Computed values

Compound, Symmetry, Case, Method, Remark, Result
Na3InI2Cl4, P-1, -, DFT (r2SCAN), doubtful, hole eff. mass (directional harmonic avg.) 4.016 m_0
Ag2SbTe, P-6m2, -, DFT (PBEsol), without LO-TO splitting, highest phonon wavenumber at q = 0 (without LO–TO splitting) 168 cm⁻¹
Cd2MnSe3, P6_3mc, -, SOGGA, not the ground state, mean atomic volume 27 Å^3/atom
Ti4MoCu3, P4mm, -, DFT (r2SCAN), without LO-TO splitting, highest phonon wavenumber at q = 0 (without LO–TO splitting) 286 cm⁻¹
In3AlP2Sb2, Cm, -, hybrid DFT (HSE06), -, mean atomic volume 29 Å^3/atom
Th2NBiO, P3m1, -, hybrid DFT (HSE06), doubtful: it includes the strain energy of another functional's geometry, ΔHf -2.1 eV/atom
V2Ag3Zn, P4/mmm, on the lattice of V2Pt3Zn, DFT (PBEsol), -, product of resistivity and electron mean free path along the c direction 18.17 10⁻¹⁶ Ω m²
CaPd2P2, P4/mmm, -, PET-OMat-S (machine-learned potential), -, bulk elastic modulus 100 GPa
CdPSeS2, C2/m, -, rVV10, -, lowest Γ-point phonon frequency excluding acoustic modes (imaginary reported as negative) 13.59 cm⁻¹
ZnCdGe2P3As, P1, -, DFT (PBEsol), -, hole eff. mass (directional harmonic avg.) 0.161 m_0
BeHg4Te5, I-4, -, mBEEF, -, mean atomic volume 32 Å^3/atom
CsHS (cesium hydrosulfide), P2_1/m, +1% biaxial strain in the (010) plane, DFT (r2SCAN), without LO-TO splitting, highest phonon wavenumber at q = 0 (without LO–TO splitting) 2660 cm⁻¹
ZrCoNiZn, F-43m, +0.5% uniaxial strain along [111], PET-OMat-S (machine-learned potential), without LO-TO splitting, highest phonon wavenumber at q = 0 (without LO–TO splitting) 222 cm⁻¹
Cs2SrZn2S4, C2/m, -, DFT (r2SCAN), -, mass per unit volume 4.009 g cm⁻³; avg. NN distance rNN 2.652 Å; lattice constant a 15.92 Å; cell parameter along the b axis 4.121 Å; cell parameter along the c axis 8.221 Å; conventional-cell β 109.9 degrees
Ta2Al3In, Fmmm, -, DFT (r2SCAN), -, ΔHf 0.1 eV/atom
CaPtSiGe2, I4mm, +1.2% biaxial strain in the (110) plane, SCAN+rVV10, -, electronic density of states near the Fermi level (within about 0.2 eV) 0.297 states/eV per atom; strain energy 2.326 meV atom⁻¹; mean in-plane normal stress in the tension-positive convention 1.786 GPa